Al5 Ir1 Ni2 Pt2 (Cm, monoclinic) by MACE-MPA-0 (machine-learned potential) => polycrystalline shear modulus in the Voigt-Reuss-Hill approximation 64.94 GPa, E_Hill 170.6 GPa, highest zone-center phonon frequency of the computed cell 361.4 cm⁻¹, ν_VRH 0.314, longitudinal sound speed in the polycrystalline material 5.058 km/s, polycrystalline transverse sound velocity 2.636 km/s
S6 Se1 Sn4 Te1 (R3m, rhombohedral) by MACE-MPA-0+D3(BJ) (machine-learned potential) => polycrystalline shear modulus in the Voigt-Reuss-Hill approximation 25.39 GPa, E_Hill 64.15 GPa, highest zone-center phonon frequency of the computed cell 301.5 cm⁻¹, ΔE_mix vs. R3̄m Sn₂S₃Se and R3̄m Sn₂S₃Te 5.135 meV/atom, ν_VRH 0.263, longitudinal sound speed in the polycrystalline material 3.981 km/s
Ge2 Hf1 O8 Zr1 (I4̄, tetragonal) by SevenNet-0 (machine-learned potential) => polycrystalline shear modulus in the Voigt-Reuss-Hill approximation 79.64 GPa, E_Hill 211.9 GPa, elastic tensor component C11 365.5 GPa, elastic tensor component C12 164.3 GPa, elastic tensor component C13 134.2 GPa, elastic tensor component C33 296.4 GPa
Ge1 Ni2 Si1 (P2₁/m, monoclinic) by PET-OMat-S (machine-learned potential) => polycrystalline shear modulus in the Voigt-Reuss-Hill approximation 55.49 GPa, E_Hill 147.7 GPa, ν_VRH 0.331, longitudinal sound speed in the polycrystalline material 5.594 km/s, polycrystalline transverse sound velocity 2.811 km/s, Debye temperature from elastic constants 400.3 K
C5 Ge3 Si8 (I4̄m2, tetragonal) by MACE-MPA-0 (machine-learned potential) => polycrystalline shear modulus in the Voigt-Reuss-Hill approximation 53.20 GPa, E_Hill 140.8 GPa, highest zone-center phonon frequency of the computed cell 629.4 cm⁻¹, ν_VRH 0.324, hardness (Vickers, empirical estimate) 8.033 GPa, longitudinal sound speed in the polycrystalline material 7.378 km/s
Al4 As1 P2 Sb1 (Cm, monoclinic) by PET-OMat-S (machine-learned potential) => polycrystalline shear modulus in the Voigt-Reuss-Hill approximation 38.93 GPa, E_Hill 97.98 GPa, highest zone-center phonon frequency of the computed cell 416.6 cm⁻¹, ΔE_mix vs. Cm Al₄As₃Sb and Cm Al₄P₃Sb -1.814 meV/atom
Hf3Zr3C2N4 (Pm) by PET-OMat-S (machine-learned potential) => polycrystalline shear modulus in the Voigt-Reuss-Hill approximation 149.6 GPa, E_Hill 370.4 GPa, highest zone-center phonon frequency of the computed cell 605.2 cm⁻¹, ΔE_mix vs. P21/m Hf₃CN₂ and P21/m Zr₃CN₂ 2.585 meV/atom, ν_VRH 0.238, longitudinal sound speed in the polycrystalline material 6.571 km/s
Br1 Cl1 Cu2 (P4̄m2, tetragonal) by GFN1-xTB (tight binding) => polycrystalline shear modulus in the Voigt-Reuss-Hill approximation 12.29 GPa, E_Hill 34.33 GPa, ΔE_mix vs. F4̄3m CuCl and F4̄3m CuBr -4.045 meV/atom, ν_VRH 0.397, longitudinal sound speed in the polycrystalline material 4.009 km/s, polycrystalline transverse sound velocity 1.661 km/s
Cs3P2Br9 (P-3m1) by SevenNet-0 (machine-learned potential) => polycrystalline shear modulus in the Voigt-Reuss-Hill approximation 2.38 GPa, E_Hill 6.14 GPa, elastic tensor component C11 7.81 GPa, elastic tensor component C12 3.01 GPa, elastic tensor component C13 2.34 GPa, elastic tensor component C33 14.01 GPa
Zr4InGa (P-6m2) by MACE-MPA-0 (machine-learned potential) => polycrystalline shear modulus in the Voigt-Reuss-Hill approximation 47.33 GPa, E_Hill 123.0 GPa, elastic tensor component C11 159.0 GPa, elastic tensor component C12 88.47 GPa, elastic tensor component C13 54.75 GPa, elastic tensor component C33 205.5 GPa
Co2 Ni1 S2 Sn2 (C2/m, monoclinic) by SevenNet-l3i5 (machine-learned potential) => polycrystalline shear modulus in the Voigt-Reuss-Hill approximation 29.21 GPa, E_Hill 78.12 GPa, highest zone-center phonon frequency of the computed cell 356.4 cm⁻¹, ΔE_mix vs. R3̄m Ni₃Sn₂S₂ and R3̄m Co₃Sn₂S₂ 7.687 meV/atom, ν_VRH 0.338, longitudinal sound speed in the polycrystalline material 4.104 km/s
InBiPCl (R3m) by SevenNet-l3i5+D3(BJ) (machine-learned potential) => polycrystalline shear modulus in the Voigt-Reuss-Hill approximation 9.39 GPa, E_Hill 26.00 GPa, elastic tensor component C11 52.28 GPa, elastic tensor component C12 26.48 GPa, elastic tensor component C13 32.54 GPa, elastic tensor component C33 48.80 GPa